| Crystal | Space group | Functional | Remark | E_f [eV per atom] |
|---|---|---|---|---|
| La2STe2 | Cmc2_1 | revTPSS | doubtful: it includes the strain energy of another functional's geometry | -1.84 |